Calculated properties

Formula  Symmetry  System  Theory  Remark  Result
amorphous GaZnO_x (Ga/Zn = 5/1)  -  12 Zn atoms, melt-quench model no. 3, without defects  LAK on r²SCAN geometries  such values missed their lab check; a learned potential made the glass  avg. ⁶⁷Zn QCC magnitude (C_Q, all sites) 20.0 MHz; average absolute ⁶⁷Zn NQCC (C_Q) across the 7 sites bonded to 4 O atoms 19.7 MHz; average absolute ⁶⁷Zn NQCC (C_Q) across the 4 sites bonded to 5 O atoms 19.7 MHz
orthorhombic HfO2(100) on amorphous SiO2  -  O atom (bonded to 1 Si at 1.60 Å and 1 Hf at 2.06 Å with an angle of 103°; 2.6 Å from the defect's centre; 0.9 Å into the amorphous SiO2 from the interface) at interstitial H (charge -1; 1.1 Å into the orthorhombic HfO2 from the interface) in a stack  r²SCAN ΔSCF on HSE06 geometries  atoms' shifts narrowly missed their lab check; one small model of the interface; includes this model's interface dipole  O 1s core-level binding-energy shift relative to the mean line inside the defect-free orthorhombic HfO₂ -0.67 eV
gas-phase dissociation InCl2(iPr-amd)⁺ → InCl(iPr-amd)⁺ + Cl  -  iPr-amd: N,N'-diisopropylacetamidinato  ωB97M-V//ωB97X-D3(BJ)  not checked against measurements  dissociation energy at 0 K 2.43 eV
amorphous InZnO_x (In/Zn = 2/1)  -  O atom (bonded to 2 In and 2 Zn; 2.96 Å from the defect) at interstitial H (charge -1; as a hydroxyl; nearest metals Zn at 2.4 Å, Zn at 2.6 Å, In at 2.7 Å, In at 2.8 Å and In at 2.8 Å)  r2SCAN  such values missed their lab check; a learned potential made the glass; it may ionize in a larger cell; metals trap two of the electrons, and in HSE06 such forms are almost never as stable as charge +1; the sign means little, as η is near 1  ¹⁷O C_Q -2.00 MHz; asymmetry ηQ of the quadrupole coupling tensor 0.91
m-HfO₂  -  S_O-W_Hf, charge +1, spin 1/2, on the O site with 4 Hf at a mean 2.20 Å, about C1 symmetry, nucleus: O with 1 W at 1.86 Å and 2 Hf at 2.12 to 2.21 Å, 1.86 Å from the atom with the most spin  HSE06  -  a_iso(¹⁷O) 2.56 MHz; ¹⁷O dipolar hyperfine coupling T (A∥ = a_iso + 2T) -7.38 MHz; CQ(¹⁷O) 2.48 MHz; asymmetry of the EFG tensor 0.65; site spin magnetisation (Voronoi-cell integration) 0.040 electrons; PAW-sphere p spin population of the atom 0.010 electrons
cubic Pd  Fm3̄m  interstitial phosphorus diffusion, PH₃/H₂ atmosphere at 1 bar per gas, treated as a dilute solid solution with no compound precipitation  r²SCAN+rVV10 + harmonic transition-state theory on rescaled r²SCAN geometries and vibrations  not checked against measurements; run without spin, though r2SCAN would give the crystal moments; beyond the dilute limit, so only a formal value  log₁₀ of the permeability Φ (atoms m⁻¹ s⁻¹) at 100 °C 23.7; log₁₀ of the permeability Φ (atoms m⁻¹ s⁻¹) at 400 °C 23.7; log₁₀ of the permeability Φ (atoms m⁻¹ s⁻¹) at 800 °C 23.8
Cr-substituted GaN in the zinc blende structure, with a Cr cation site fraction of 8.33%  -  zero stress, one Ga₄₄Cr₄N₄₈ special quasirandom structure (SQS)  r²SCAN+rVV10  -  volume per cation site 22.68 Å3; spin-only net moment per cell, calculation started from ferromagnetic alignment 12 μ_B
aluminum on the gallium site with added fluorine near the interface of a-HfO₂ on a-InGaZnO₄  -  2.9 Å into the a-InGaZnO₄ from interface 1  HISS  one site in one model; its depth differs with its charge; not checked against measurements  energy gain on capture of a free F atom (positive if bound), Fermi level at the a-InGaZnO₄ conduction band minimum 4.23 eV
alpha-cristobalite SiO₂ (101) surface carrying 4.9 × 10¹⁴ single silanols/cm²  -  band of the bend of OH bonded to Si (mixed with the Si-O stretch of OH bonded to Si; one mode per cell) at the reacting site after the step O-HfBr3* + H2S → O-HfBr2(SH)* + HBr (earlier: HfBr4 binds at O-H and loses Br as HBr), 1.6 nm² per periodic cell  r²SCAN+rVV10  the product may have lower forms  weight of the assigned motion in the band 64 %
reaction Ir(MeCp)(chd)* → Ir(cyclo[C(CH2)CHCHCHCH])(chd)* + H* on Ir(211) precovered with 7.7 CO per nm²  -  1.82 nm² cell, chd: 1,3-cyclohexadiene  RPBE//rev-vdW-DF2  an adsorbate's ring lies on the surface, and has nearly left its metal; the reactant is unbound in this method, so this means little  intrinsic activation energy of the surface step, from the adsorbed reactant 0.67 eV
substitutional Mn on Si sites at the (111) twin boundary of MnP-type NiSi  -  solute coverage of one atom per 1.14 nm²  PBEsol  not checked against measurements; the cut leaves faces that lie above the crystal's plain ones  Rice-Wang strengthening energy per solute atom (positive = strengthening, negative = embrittling), solute left at its as-cleaved site -0.25 eV
diamond cubic Si  Fd-3m  Pt on Si's site next to Se on Si's site, charge +1, spin 1/2, about C1 symmetry, nucleus: Si with 4 Si at 2.35 to 2.38 Å, 3.85 Å from the atom with the most spin  r²SCAN on HSE06 geometries  sensitive to the k-mesh  site spin magnetisation (Voronoi-cell integration) 0.037 electrons
K_i in amorphous HfAl₂O₅  -  in charge state +1, EF = (E_VBM + E_CBM)/2, averaged over the most favourable site per cell  r²SCAN+rVV10 on r²SCAN geometries  not checked against measurements; a learned potential made the glass; the glass settled further in some cells  incorporation energy with respect to bulk K -1.58 eV; E_sol (ref. free K atom) -2.50 eV
the first transition state in the aqueous cleavage of the Si-Si bond of Si(OH)-Si at a corner of a ten-atom cage cut from silicon and capped with H, as on a (111) face (a cluster model of silicon) by water (helped by NH3)  -  3 further explicit waters, etchant at 1 mol/L, direct path with no adduct; at this point: Si-O forms, Si-Si breaks and H transfer  B3LYP-D4/C-PCM  -  internuclear distance of the scissile Si–Si bond to the leaving group 2.495 angstrom; imaginary frequency magnitude 729 cm⁻¹; forming Si–O bond distance 1.962 angstrom; bond angle between the attacking and departing groups 175 °
a free-standing (101) film of 8 cation layers cut from tetragonal (P42/nmc) ZrO2  -  indexed on a 3.6 × 3.6 × 5.2 Å cell, with 4 × (O replaced by 2 F) on each face per 45 Å² cell  one-shot HSE06 on r²SCAN+rVV10 orbitals and geometries  not checked against measurements; it may have no barrier to the lower form; only metastable; the k-mesh can miss a band edge  electron affinity from the bulk CBM at the surface with the lower vacuum level 3.24 eV
Ga1 N1  -  Cd_Ga-Sc_Ga, charge 0, spin 1/2, about Cs symmetry, nucleus: Ga with 4 N at 1.94 to 1.95 Å, 4.37 Å from the atom with the most spin, mean of 2 alike  PBEsol on HSE06 geometries  the isotropic part lacks core polarization  isotropic hyperfine parameter a(⁶⁹Ga) -9.77 MHz; Ga-69 dipolar hyperfine constant A_dip (A∥ = A_iso + 2A_dip) 0.76 MHz